## a-InGaZnO₄ (low density, 5.53 g/cc), O atom (neighbours Zn at 1.87 Å (which has 4 O), In at 2.06 Å (5 O), In at 2.13 Å (6 O)), defect-free, quenched sample 2, 1 eV broadening, energy scale calibrated to ZnO's measured peak
r2SCAN with half a core hole results
remark: such values missed their lab check; a learned potential made the glass
E_onset (O K-edge, σ = 0.25 Mb): 531.49 eV
absorption-weighted mean photon energy ⟨E⟩ at the O K edge from 528 to 548 eV: 538.46 eV
1st peak energy in O K-XANES (of 3 peaks): 534.2 eV
O K-edge XAS peak position (peak 2 of 3): 537.4 eV
photon energy at the 3rd of 3 O K-edge absorption maxima: 539.4 eV